DFT results

Ga<sub>2</sub>Ni<sub>3</sub>Y (Cmmm, No. 65) by r2SCAN => nearest neighbours (Ni–Ni) 2.46 Å, nearest neighbours (Ni–Ga) 2.48 Å, nearest neighbours (Y–Ni) 2.85 Å